[HSE06] In2MoO6 (space group P321): calculated band-gap energy = 3.39 eV